With r2SCAN+U, we obtain for NaNiF4 (space group P21/c, #14) a heat of formation of -2.3 eV per atom. Calculations on HoIr (space group Pm-3m) with DFT (r2SCAN) yield a heat of formation of -1.0 eV per atom. Experiment gives it a formation enthalpy of -161 kJ/mol (298 K, high temperature calorimetry). With DFT (r2SCAN), we obtain for U2Ni2In (space group P4/mbm, #127) a heat of formation of -0.2 eV per atom. With r2SCAN+U, we obtain for Cs2LaPu3O12 (space group C2/m) a heat of formation of -2.7 eV per atom. Calculations on NbPt4Be3 (space group P4/mmm) with DFT (r2SCAN) yield a heat of formation of -0.8 eV per atom. Calculations on Ba6PtAg3 (space group P21/c, #14) with DFT (r2SCAN) yield a heat of formation of -0.3 eV per atom. Calculations on RaTiF6 (space group R-3m) with DFT (r2SCAN) yield a heat of formation of -4.0 eV per atom. With DFT (r2SCAN), we obtain for Rb2KPbF8 (space group P2/m) a heat of formation of -2.4 eV per atom.